{"formula": "SnO₂–In₂O₃–ZrO₂–GeO₂ glass (54.5 mol% SnO₂, 21.2 mol% In₂O₃, 17 mol% ZrO₂, 7.3 mol% GeO₂)", "xc": "r2SCAN+rVV10", "remark": "a learned potential made the glass", "harmonic heat capacity (100 K) [J/(g K)]": 0.163, "harmonic heat capacity (150 K) [J/(g K)]": 0.243, "harmonic heat capacity (200 K) [J/(g K)]": 0.305, "harmonic heat capacity (250 K) [J/(g K)]": 0.351, "harmonic heat capacity (300 K) [J/(g K)]": 0.384, "harmonic heat capacity (400 K) [J/(g K)]": 0.427}